First-principles data

SiH3SiHSiH3 adsorbed on Ru/Si-terminated CsCl-type RuSi(110) precovered with 1.2 dmbd per nm², 1.7 nm² cell, dmbd: 2,3-dimethylbutadiene by r²SCAN+rVV10//rev-vdW-DF2 (remark: the same calculation in rev-vdW-DF2 missed its lab check on clean surfaces; a bond is so stretched that an adsorbate may be little more than its pieces; an adsorbed state may be short-lived; the clean surface's cell may differ in width) -> change in adsorbate binding energy from the clean surface (positive = weakened, negative = strengthened) 0.58 eV
In-Ga-Zn oxide (amorphous, 1:2:1 metal atomic ratio), Ga atom (bonded to 4 O; 2.55 Å from the defect) (the lower in shift of 2 such) at interstitial H (charge +1; as a hydroxyl; nearest metals Ga at 2.5 Å, Ga at 2.5 Å, In at 2.6 Å, Ga at 2.9 Å and Ga at 3.3 Å) by r2SCAN (remark: not checked against measurements; a learned potential made the glass; without the cell's charged background, about 0.2 eV higher per unit of positive charge; with the core hole its sign may differ) -> initial-state contribution to the Ga 1s binding energy shift from the average over Ga atoms in the defect-free film -0.05 eV, initial-state Ga 1s core-level shift (CLS) from the same atom's binding energy in the pristine structure 0.28 eV
amorphous TiO2 with 4.1 OH/nm², HfCl4 adsorbed on a full inhibitor layer of aniline (bound by aniline + OH* → C6H6N* + H2O; 2.7 per nm²), less one molecule per cell,, in-plane cell area 1.46 nm², pressure of the gas 10 Pa by transition-state theory on optB88-vdW//r²SCAN+rVV10 (remark: not checked against measurements; one patch of a glass that a learned potential made; with estimated vibrations) -> lg θeq for molecular adsorption at 250 °C, with no reactions considered 0.0
bare monoclinic HfO2(-111), recoil ejection of O from the surface, kick 25° from the outward normal at a random open azimuth to the O atom, which has 2 O-Hf bonds to the surface and is outermost, 1.31 nm² cell at 0 K by HSE06 on r²SCAN geometries (remark: not checked against measurements) -> ΔE for removal of neutral O to infinity (all atoms frozen) 9.53 eV
clean NiSi(010) surface (indexed in Pnma with b as the shortest axis), surface Si atom (bonded to 4 Ni and Si, and to O of the adsorbate; 0.1 Å above the adsorbate-free surface's top heavy atom) beside intact adsorbed CO2, adsorbate coverage of 0.89 per nm² by r²SCAN ΔSCF on r²SCAN+rVV10 geometries (remark: its lab check passed, but had no case like this; the thin slab distorts; the surface is metastable, as it has a lower form) -> BE(Si 2p3/2) relative to the Fermi edge with single-line experimental calibration 99.91 eV, Si 2p3/2 relative binding energy (substrate line set to zero) 0.34 eV, ΔBE_initial(Si 2p3/2) vs. substrate peak 0.12 eV, Si 2p3/2 XPS shift due to final-state effects, measured from the substrate's own peak 0.22 eV
monoclinic (P21/c) Hf0.5Zr0.5O2 with Sr on 3.12% of the cation sites and compensating vacancies on 1.56% of the O sites, stress-free, one quasi-random Zr16Hf15SrO63 cell by r²SCAN+rVV10 (remark: not checked against measurements) -> Hill average of the bulk modulus, KH 175 GPa, shear modulus G (VRH) 93 GPa
elementary step N(CH3)2* + * → CH3NCH2* + H* on TaSi2(10-12) with Si termination by harmonic transition-state theory on optB88-vdW//rev-vdW-DF2 (remark: the same calculation in rev-vdW-DF2 missed its lab check on barriers) -> log₁₀ of the forward rate constant kf (s⁻¹) at 200 °C -0.9, log₁₀ of the forward rate constant kf (s⁻¹) at 300 °C 1.7, log₁₀ of the forward rate constant kf (s⁻¹) at 400 °C 3.5, 300 °C reverse rate constant per site at unit coverages, log10(k/s⁻¹) 2.8
gas-phase dissociative ionization e⁻ + InMe2(NH3) → InMe2 + NH3⁺ + 2 e⁻ by B2GP-PLYP-D3(BJ)//ωB97X-D3(BJ) (remark: not checked against measurements) -> thermochemical threshold Eth(0 K) 10.53 eV
bromine–lanthanum neutral-atom pair in isolation, lowest-energy electronic solution found, head-on encounter, energy as ECM by scalar-relativistic MP2 (remark: not checked against measurements) -> minimum internuclear distance at a collision energy of 1 eV 1.996 Å, minimum internuclear distance at a collision energy of 3 eV 1.928 Å, minimum internuclear distance at a collision energy of 10 eV 1.772 Å, minimum internuclear distance at a collision energy of 30 eV 1.548 Å, minimum internuclear distance at a collision energy of 100 eV 1.239 Å, minimum internuclear distance at a collision energy of 300 eV 0.947 Å
titanium disilicide in Fddd, P_i migration, at rest P takes a site of Si and pushes that atom out, with a the shortest axis and c the longest, at the highest saddle for diffusion along [100], P next to 5 Ti and 9 Si, host Si displaced off the lattice sites by r2SCAN -> nearest P–Ti separation 2.51 Å, nearest P–Si separation 2.52 Å, off-centre distance of phosphorus from the closest ideal silicon site (vacated) 0.05 Å
Mo(110), with half a layer of O in threefold hollows (2×1), C atom (bonded to 3 H and N; one of 2 alike) of intact adsorbed HNMe2, coverage 0.89 per nm² by r²SCAN ΔSCF on r²SCAN+rVV10 geometries (remark: its lab check passed, but had no case like this) -> BE(C 1s) relative to the Fermi edge with single-line experimental calibration 285.74 eV
c-Si (Fd-3m) at a substitutional As doping level of 9.2×10²⁰ cm⁻³ (atomic fraction 1.85%), non-SOC calculation, ordered array of neutral impurities, host at its undoped r2SCAN lattice constants by LAK on r²SCAN geometries (remark: not checked against measurements) -> v_doped/v_undoped (band velocity at the Fermi surface, supercell folding corrected) 0.98, Bloch character of the unfolded band at the Fermi energy 95 %, contribution of arsenic orbitals to the band on the Fermi surface (FS) 5.2 %, host band weight on the substitution site before doping (at the Fermi surface) 1.9 %
gas-phase reaction SO2I2⁻ → SOI2⁻ + O by ωB97M-V//ωB97X-D3(BJ) (remark: not checked against measurements) -> energy change on dissociation at 0 K 4.62 eV
(0001) face of beta-Si3N4 carrying 6.0 OH sites and 6.0 NH sites per nm², band of the antisymmetric Si-N stretch of NH bonded to two Si (one mode per cell), 1.5 nm² surface cell by rev-vdW-DF2 (remark: not checked against measurements; less sure, as it couples to atoms that were held) -> IR intensity per cell with the field normal to the surface 63 km/mol
Cl on O's site in amorphous In-Zn oxide (In:Zn = 1:2), at an O site originally bonded to Zn at 2.02 Å, Zn at 2.04 Å, In at 2.09 Å, In at 2.16 Å by HSE06 (relaxed in HSE06) (remark: a learned potential made the glass; not checked against measurements; one site in one model) -> V_O filling energy per ½Cl2 (charge 0 vacant, +1 occupied, εF at the CBM, negative if energy is released) -1.64 eV, V_O filling energy per ½Cl2 (charge +2 vacant, +1 occupied, εF at the CBM, negative if energy is released) -1.20 eV
atomic Si adsorbed on Si-terminated NiSi2(111) by rev-vdW-DF2 (remark: this method missed its lab check) -> formation energy referenced to gas-phase SiH4 and H2 -0.13 eV
ruthenium aluminide in Pm-3m, crystal surface cut parallel to the (6 -1 1) plane, unreconstructed, vicinal to Al-ended (100), second lowest-energy edge termination in PBEsol at midway chemical potentials, whose least coordinated atom is Al with 4 neighbours, with 1 more Al atom per period than the crystal and its terraces would have by LDA on rescaled PBEsol geometries (remark: not checked against measurements) -> workfunction 3.77 eV
gaseous SOCl, name: chlorooxosulfur by ωB97M-V without VV10//ωB97X-D3(BJ) -> total dipole moment 1.60 D
H-covered Si0.75Ge0.25(001)-2×1, reaction H* + H* → H2(g) (recombinative desorption) at the two atoms of one dimer (Si-H and Si-H), 2.41 nm² cell by ωB97M-V//r²SCAN+rVV10 with a CCSD(T) cluster correction (remark: not checked against measurements; one random arrangement of the alloy) -> reaction energy to the separated products 2.23 eV, reaction energy to the adsorbed products, before desorption 2.18 eV, energy of desorption of the gaseous product 0.04 eV
molybdenum disilicide in I4/mmm, Zn_Si, rich conditions defined by equilibrium with the elemental solids or by vacancy formation energies falling to zero, other intermetallic or compound phases disregarded by optB86b-vdW on r²SCAN geometries (remark: not checked against measurements; may not be converged with the cell's size) -> heat of solution of bulk zinc at the Mo-rich limit 0.19 eV, heat of solution of bulk zinc at the Si-rich limit 0.88 eV
anatase TiO2 supercell of 16 formula units with 1 Ba and 2 Ta substituting for Ti, lowest in energy of the arrangements tried, cell shape and volume relaxed, space group P1, parent anatase cell axes with a ≤ b by LDA (remark: the same calculation in PBEsol on the r2SCAN+rVV10 structure missed its lab check) -> optical dielectric constant along the a axis 6.16, ε^∞_bb 6.21, clamped-ion dielectric constant in the c direction 5.56
diamond-cubic Ge in Fd-3m, interstitial As, charge -1, no free-carrier scattering, 1e20 defects/cm³ by r²SCAN + T-matrix and Boltzmann transport (remark: this method missed its lab check on dopants that give free carriers; rough, as an atom is too loosely held to be harmonic) -> average inverse phonon lifetime due to defects at 0.5 THz 0.13 ns⁻¹, average inverse phonon lifetime due to defects at 1 THz 5.3 ns⁻¹, average inverse phonon lifetime due to defects at 1.5 THz 29 ns⁻¹, average inverse phonon lifetime due to defects at 2 THz 120 ns⁻¹, average inverse phonon lifetime due to defects at 3 THz 92 ns⁻¹, average inverse phonon lifetime due to defects at 4 THz 35 ns⁻¹
palladium monosilicide in Pnma, random substitution of silicon by palladium, c = 6.2/100 per lattice site, or 12% relative to Si sites only by PBEsol (remark: a cell changed shape, which a film might not allow) -> shortest Si–Si distance 2.54 Å, closest Si···Pd contact 2.27 Å, shortest Pd–Pd distance 2.53 Å
methylated a-SiO2 (SiOCH model) with 2.8 Si-CH3 and 1.4 OH per nm², reaction O-H* + SiMe3(NMe2) → O-SiMe3* + HNMe2 (SiMe3(NMe2) = (dimethylamino)trimethylsilane), in-plane cell area 1.45 nm², pressure of the gas 10 Pa by transition-state theory on ωB97M-V//r²SCAN+rVV10 (remark: not checked against measurements; one patch of a glass that a learned potential made; the slab may have a lower form) -> kB T² d ln k_des/dT for the gaseous product at 250 °C 0.34 eV, lg(k_des/s⁻¹) for gaseous product desorption, T = 250 °C 12.4
breaking of the silicon-silicon bond in Si(OH)3-SiH3 (a molecular model of silicon) by HF under aqueous conditions, 1 further explicit water, etchant at 1 mol/L, associative path by r²SCAN-D4/SMD//B3LYP-D4 (remark: this method missed its lab check; the change with temperature is unreliable) -> log10 of the pseudo-first-order Eyring rate constant per bond in s⁻¹ at 80 °C and 1 mol/L etchant -1.9
gas-phase dissociation Rh(Me-amd)(C2H4)2 → Rh(C2H4)2 + Me-amd, Me-amd: N,N'-dimethylacetamidinato by B2GP-PLYP-D3(BJ)//ωB97X-D3(BJ) (remark: not checked against measurements) -> D_0 3.60 eV
gas-phase reaction Sc(N(CH3)2)3 → Sc(N(CH3)2)2 + N(CH3)2 by CCSD(T)//PBE0-D3(BJ) (remark: not checked against measurements) -> heat of reaction, ΔH, at 298 K 375.5 kJ/mol
the aqueous reaction HCl + Sn(OH)3(OGa(OH)2(H2O)) → GaCl(OH)2(H2O) + Sn(OH)4, undissociated molecules at 1 mol/L in pure water, no explicit solvent by PBE0-D3(BJ)/SMD//B3LYP-D4 (remark: checked against only a few measurements) -> reaction Gibbs energy ΔrG at 25 °C -67.7 kJ/mol
gaseous Rh(C2H4), name: (ethylene)rhodium by ωB97M-V//ωB97X-D3(BJ) (remark: not checked against measurements; spin-contaminated) -> electron affinity at the fixed neutral geometry 0.27 eV, adiabatic electron affinity Eea 0.30 eV, negative-ion vertical detachment energy 0.30 eV
gaseous CCl3I, name: trichloroiodomethane by PBE0-D3(BJ)//ωB97X-D3(BJ) -> ionisation energy (vertical) 9.69 eV
polar tetragonal (P4mm) KNbO3(001) slab between the (001) faces of two short-circuited aluminum electrodes, 17 cation planes thick, ending in KO, fcc Al strained to fit the film, abrupt single-domain model, at the interface that the polarization points away from by r²SCAN+rVV10 (remark: not checked against measurements; an electrode reconstructed) -> film–electrode spacing, measured from the outermost cations to the first electrode plane 2.61 Å, first-layer buckling of the electrode 1.15 Å, Q_Bader/A of the electrode's nearer half 4.14 e/nm², avg. Bader charge, outermost film O -1.51 e, largest outward offset of the film's O from its terminal cation layer 0.30 Å
clean W(110), reaction EtSH → SEt* + H* (by S-H scission; EtSH = ethanethiol), in-plane cell area 1.13 nm², pressure of the gas 10 Pa by transition-state theory on rev-vdW-DF2//r²SCAN+rVV10 (remark: this method missed its lab check on sticking probabilities; an upper limit; no saddle was found) -> log10 of the reactive sticking coefficient at 250 °C 0.0